First-principles data

We ran r²SCAN+D3(BJ) on MoSe2 [P21/m] and found that its shortest Se–X distance (X in the first shell) is 2.493 angstrom and its distance from Se to its farthest first-shell neighbor is 2.642 angstrom.
We ran r²SCAN+D3(BJ) on TaMo₂Se₆ [Cm, no. 8] and found that its shortest Se–X distance (X in the first shell) is 2.515 angstrom and its distance from Se to its farthest first-shell neighbor is 2.582 angstrom.
When Ta₄SeS₁₁ [Pm, no. 6] is calculated with r²SCAN+D3(BJ), the shortest Se–X distance (X in the first shell) is 2.457 angstrom and the distance from Se to its farthest first-shell neighbor is 2.629 angstrom.
We ran r²SCAN+D3(BJ) on HfSn₄S₈Se₂ [C2/m, no. 12] and found that its shortest Se–X distance (X in the first shell) is 2.666 angstrom and its distance from Se to its farthest first-shell neighbor is 2.694 angstrom.
We ran HSE06 on Ag2HfS2Se [C2/m] and found that its shortest Se–X distance (X in the first shell) is 2.566 angstrom and its distance from Se to its farthest first-shell neighbor is 3.116 angstrom.
When VSnS₂Se₂ [Pm, no. 6] is calculated with rev-vdW-DF2, the shortest Se–X distance (X in the first shell) is 2.413 angstrom and the distance from Se to its farthest first-shell neighbor is 2.678 angstrom.
We ran r²SCAN+D3(BJ) on BiSe₂ [C2/m, no. 12] and found that its shortest Se–X distance (X in the first shell) is 2.354 angstrom and its distance from Se to its farthest first-shell neighbor is 2.956 angstrom.
When Mg₂SnCdSe₄ [C2/m, no. 12] is calculated with HSE06, the shortest Se–X distance (X in the first shell) is 2.733 angstrom and the distance from Se to its farthest first-shell neighbor is 2.964 angstrom.
When W₂Re₃S₆Se₄ [Cm, no. 8] is calculated with r²SCAN+D3(BJ), the shortest Se–X distance (X in the first shell) is 2.465 angstrom and the distance from Se to its farthest first-shell neighbor is 2.591 angstrom.
When Sc₃Ag₃Te₂Se₄ [C2/m, no. 12] is calculated with HSE06, the shortest Se–X distance (X in the first shell) is 2.677 angstrom and the distance from Se to its farthest first-shell neighbor is 2.989 angstrom.
When Se₃Te₂ [Cc, no. 9] is calculated with rev-vdW-DF2, the shortest Se–X distance (X in the first shell) is 2.461 angstrom and the distance from Se to its farthest first-shell neighbor is 2.641 angstrom.
We ran HSE06+D3 on ScSb3Se4Te2 [Cm] and found that its shortest Se–X distance (X in the first shell) is 2.640 angstrom and its distance from Se to its farthest first-shell neighbor is 3.277 angstrom.
We ran r²SCAN on Zn₄TeSSe₂ [Cm, no. 8] and found that its shortest Se–X distance (X in the first shell) is 2.424 angstrom and its distance from Se to its farthest first-shell neighbor is 2.500 angstrom.
When Te3Se4 [C2/m] is calculated with r²SCAN+D3(BJ), the shortest Se–X distance (X in the first shell) is 2.476 angstrom and the distance from Se to its farthest first-shell neighbor is 2.880 angstrom.
We ran r²SCAN on In₃GaTe₃Se [Cm, no. 8] and found that its shortest Se–X distance (X in the first shell) is 2.894 angstrom and its distance from Se to its farthest first-shell neighbor is 3.000 angstrom.
We ran r²SCAN+D3(BJ) on C14H8Se2 [P21/c] and found that its shortest Se–X distance (X in the first shell) is 1.880 angstrom and its distance from Se to its farthest first-shell neighbor is 1.885 angstrom.